First-principles data

HSE06-D3(BJ)//r2SCAN+rVV10 predicts that the reaction Pb* + 2 F* + Hhfac(g) → Pb vacancy + PbF(hfac)(g) + HF(g) at a top Pb atom (originally bonded to 7 F) on PbF2 (β polymorph), (111) surface (1.35 nm² surface cell) (remark: r2SCAN+rVV10 missed its lab check on which materials etch; the vacancy's form may be peculiar to r2SCAN+rVV10) has an overall reaction energy per atom removed of 2.70 eV.
RPBE//rev-vdW-DF2 gives the (10-11) surface of NbSi2 (P6422) (outer planes as cut: Nb/NbSi/Si/Si at depths of 0.0/0.6/1.1/1.7 Å) (remark: not checked against measurements) a surface energy (at mid-range chemical potentials) of 2.56 J/m².
ωB97M-V//ωB97X-D3(BJ) gives the gas-phase dissociative electron attachment e⁻ + 1-C6H12 → nPr⁻ + allyl (parent molecule: 1-hexene, allyl: allyl radical) (remark: not checked against measurements) a thermochemical threshold energy at 0 K of 3.19 eV.
PBEsol ΔSCF on r2SCAN+rVV10 geometries predicts that a Cl atom (bonded to Al and 2 Ru of the surface; one of 2 alike) of reacted GaCl3 (split into ClGa (on Ru) and 2 × Cl (on Al and Ru)) on bare RuAl(110) surface (at a coverage of 1.00/nm²) (remark: its lab check passed, but had no case like this; other products may be lower) has a core-level Cl 2p3/2 binding energy (from the Fermi level, calibrated to one measured line) of 198.98 eV.
transition-state theory on optB88-vdW//r2SCAN+rVV10 gives the reaction O-H* + hexyne → O-(hexyne·H)* (hexyne = 3-hexyne) on Cu2O(100) with 5.6 bridging OH/nm² (model of native copper oxide) (supercell area 1.43 nm², p_gas = 10 Pa) (remark: r2SCAN+rVV10 missed its lab check on sticking probabilities; a lower path may exist) a log10 of the net rate per site in s⁻¹, ignoring competing reactions (150 °C) of -8.7, a log10 of the net rate per site in s⁻¹, ignoring competing reactions (250 °C) of -7.4, a log10 of the net rate per site in s⁻¹, ignoring competing reactions (350 °C) of -6.4 and a log10 of the net rate per site in s⁻¹, ignoring competing reactions (450 °C) of -5.9.
HSE06 on r2SCAN geometries gives a Zn atom (bonded to 5 O; 3.41 Å from the defect) at interstitial H (charge -1; as a hydroxyl; nearest metals Zn at 2.3 Å, Zn at 2.5 Å, In at 2.6 Å, In at 2.6 Å and In at 2.9 Å) in amorphous oxide with a metal composition of In:Ga:Zn = 3:1:2 (remark: such values missed their lab check; a learned potential made the glass; it may ionize in a larger cell; metals trap two of the electrons, and in HSE06 such forms are almost never as stable as charge +1) a quadrupole coupling C_Q of ⁶⁷Zn of -23.5 MHz.
ωB97M-V//ωB97X-D3(BJ) predicts that the reactant complex of the gas-phase oxidative addition Ir(MeCp) + CH3CH2I → Ir(C2H5)(MeCp)I (in the S = 1 spin state) (remark: not checked against measurements; strong spin-orbit coupling is left out) has an enthalpy at 298 K relative to the separated reactants of -141.0 kJ/mol.
HSE06 hybrid DFT gives the point defect Vac_Zn in InGaZnO4 (P2/m) (ordered cation arrangement, net magnetization 1 μB (q = -1), 0 μB (q = -2)) (remark: one charge is never the lowest (negative U); the carrier changes its orbital on the way; from an extrapolated curve; such barriers missed their lab check, and real ones can be far lower) a classical capture barrier from the configuration-coordinate curves (hole capture at charge -2) of 0.04 eV.